r²SCAN+rVV10 run on Ca11Li2S14Si4 (P-3m1) finished: cell volume per atom = 21.9 Å³ per atom
DFT-r2SCAN run on As2LaO2Ru2Th (P4mm) finished: theoretical density = 8.98 g/cm3, E_hull (compound itself excluded from the hull) = -22 meV per atom, atomization energy per atom = 6.36 eV per atom, D(E_F) = 0.21 per eV per atom
DFT-r2SCAN run on Mg3N2 (P63/mmc) finished: shear modulus μ = 80 GPa, modulus of elasticity in tension = 195 GPa
DFT-r2SCAN run on Ba8Hf3Zr5O24 (R-3m) (remark: without LO-TO splitting) finished: highest Γ-point phonon frequency = 807 cm^-1